DFT results

H₂S/SrO-terminated tetragonal SrTiO₃(001) (clean), coverage 0.83 per nm², intact / r2SCAN+rVV10 (remark: the real surface's reconstruction is left out; at best metastable, as a reacted form is lower in r2SCAN+rVV10) / d_min(S_ads-Sr_surf): 3.25 Å / maximum change in S–H bond length upon adsorption: 0.011 Å